Calculated properties

Calculations on the BiF3 (100) (Pnma)/GeS (100) (Pnma) heterojunction with r²SCAN+rVV10 with HSE06 band edges (remark: this method missed its lab check) yield a conduction offset (film less substrate) of 0.82 eV.
Calculations on K3LiMn2Br9 (space group P-3m1) with r²SCAN yield a spin wave stiffness of 180 meV Å² and an exchange stiffness of 1.5 pJ/m.
Calculations on CrSAt (space group Pmmn) with r²SCAN+rVV10 shifted to the HSE06 gap yield an onset of direct absorption at 10 per μm of 1.87 eV.
Calculations on La2Co2SnSi (space group P4mm) with r²SCAN+SOC yield a magnetic anisotropy constant of 0.62 MJ/m³, a magnetic anisotropy energy of 0.26 meV per magnetic atom, a magnetic anisotropy field of 6.1 T, a magnetic hardness parameter of 3.47 and a bound on the energy product of 13 kJ/m³.
Calculations on VRhPdCu (space group P4mm) with r²SCAN yield a slowest magnon speed of 26 km/s.
Calculations on (O2)FeF6 (space group P-1) with r²SCAN+rVV10 shifted to the HSE06 gap yield a calculated onset above band gap of 0.01 eV, an onset of direct absorption at 10 per μm of 3.14 eV, a direct absorption at 589 nm of 0.00 per μm and an efficiency of an ideal solar cell 0.5 μm thick by direct absorption of 7.1 %.
With r²SCAN+SOC, we obtain for HgGeSe (space group C2/m) (remark: The undoped crystal's own electrons and holes change the coefficient by 10 μV/K or more up to 10²⁰ per cm³ at 300 K, up to 10²⁰ at 600 K and up to 10²⁰ at 900 K, and the second set's often at heavier doping and lower temperature too. Those values, of which some even have their sign reversed, hang on the overlap, and on giving electrons and holes the same relaxation time. r2SCAN can close a real gap. HSE06 gives these bands no gap) a undoped Seebeck coefficient (second, 600 K) of 3 μV/K and a undoped Seebeck coefficient (second, 900 K) of 8 μV/K.
Calculations on CaFe2AsP (space group I4mm) with r²SCAN+SOC yield a magnetic anisotropy constant of 0.098 MJ/m³ and a magnetic anisotropy energy of 0.027 meV per magnetic atom.
With r²SCAN, we obtain for Li2PbHgF8 (space group C2/m) a field gradient's asymmetry (Li) of 0.36.
With r²SCAN+rVV10, we obtain for 3R-NbS2 a rms displacement at 298 K (Nb, c) of 0.096 Å, a rms displacement at 298 K (Nb, perpendicular to c) of 0.065 Å, a rms displacement at 298 K (S, c) of 0.090 Å and a rms displacement at 298 K (S, perpendicular to c) of 0.081 Å.
With GW (G0W0 from r²SCAN), we obtain for pyrochlore Lu2Ti2O7 a calculated band gap of 4.36 eV.
Calculations on Ca6ON2F3 (space group C2/m) with r²SCAN yield a magnetic moment of 0.00 μB per atom.
Calculations on Fe3AuAl4 (space group P4/mmm) with r²SCAN+SOC yield an orbital moments (spins along c, Au) of -0.009 μB.
With r²SCAN with HSE06 band edges, we obtain for W vacancy in Ca3WO6 (space group R-3) (site 3a at 0 0 0, in the growth that favours it most) a formation energy with Fermi level at valence band top (charge +4) of 3.95 eV, a formation energy with Fermi level at valence band top (charge +3) of 3.90 eV, a formation energy with Fermi level at valence band top (charge +2) of 4.75 eV, a formation energy with Fermi level at valence band top (charge +1) of 6.43 eV, a formation energy with Fermi level at valence band top (charge 0) of 8.33 eV and a formation energy with Fermi level at valence band top (charge -1) of 10.62 eV.
With r²SCAN+rVV10, we obtain for the Mössbauer signal from 193Ir nuclei in InIrCl6 (space group C2) a quadrupole splitting (Ir) of -0.16 mm/s, a field gradient Vzz (Ir) of -1.03 ×10²¹ V/m² and a field gradient's asymmetry (Ir) of 0.27.
With r²SCAN with HSE06 band edges, we obtain for the Ba self-interstitial (Ba_i) in Ba5SrO6 (space group C2/m) (growth conditions giving the lowest defect formation energy) (remark: further charges may be stable) a formation energy with Fermi level in mid gap of 0.92 eV.